Calculated properties

When a two-dimensional crystal of Sn$_{2}$Pt$_{2}$S$_{4}$TeSe$_{3}$ is calculated with LAK (remark: doubtful: it includes the strain energy of another functional's geometry), the mixing enthalpy ΔH$_{mix}$ with respect to SnPtS$_{2}$Se$_{2}$ and SnPtS$_{2}$Te$_{2}$ in the same 2D structure is -1.751 meV/atom.